Mg5Ag6Ga (Immm) / MS0 / electronic density of states near the Fermi level (within about 0.4 eV): 0.258 states/eV per atom
Zr₃SnSe₆Te₂ (P3m1), under 4.5 GPa pressure / TASK / electronic density of states near the Fermi level (within about 0.4 eV): 0.153 states/eV per atom